Simulation summary

r²SCAN + transition-state theory with r²SCAN vibrations run on PdSi (Pnma), 0.2 at.% excess Si (remark: this method missed its lab check on diffusion in compounds; a lower path may exist) finished: -d ln D/d(1/kBT) at 300 °C, D being the net-transport (not tracer) diffusivity of Si along a = 2.55 eV, log10 D_Si (cm²/s) at 100 °C, ∥ a, net transport, not tracer = -33.3, log10 D_Si (cm²/s) at 300 °C, ∥ a, net transport, not tracer = -22.4, log10 D_Si (cm²/s) at 400 °C, ∥ a, net transport, not tracer = -19.0, D0 of Si along the a axis for net transport (not tracer diffusion) = 1 cm²/s, ΔV* for Si diffusion ∥ a (net transport, not tracer) = 1.02 atomic volumes
PBEsol + transition-state theory with r²SCAN vibrations run on scandium monosilicide (Cmcm), off-stoichiometric, +0.2 at.% Sc (remark: the same calculation in r2SCAN missed its lab check on diffusion in compounds; a lower path may exist) finished: Ea of the net-transport (non-tracer) diffusivity of Si along b at 300 °C = 3.68 eV, log₁₀ of the b-axis Si diffusivity for net mass transport (not the tracer diffusivity) in cm²/s at 100 °C = -51.3, log₁₀ of the b-axis Si diffusivity for net mass transport (not the tracer diffusivity) in cm²/s at 300 °C = -34.0, log₁₀ of the b-axis Si diffusivity for net mass transport (not the tracer diffusivity) in cm²/s at 400 °C = -29.2